First-principles data

| Formula | Symmetry | Functional | ΔEf [eV/atom] |
|---|---|---|---|
| TiTaNb₂Mo₄ | R-3m | DFT-r2SCAN | -0.12 |